Calculated properties

| Crystal | Symmetry | Case | Method | Remark | Lowest principal value of the elastic dipole tensor for q = -1, E_F = E_VBM (positive = expansive) [eV] | Intermediate principal value of the elastic dipole tensor (positive = expansive) for charge state -1, Fermi level at the VBM [eV] | Maximum principal elastic dipole, charge -1, E_F − E_VBM = 0 (positive for expansion) [eV] |
|---|---|---|---|---|---|---|---|
| HfO2 | Pca21 | F on O's site next to a vacancy of Hf, in its lowest form at each charge | HSE06 | not checked against measurements | -1.5 | 7.9 | 14.9 |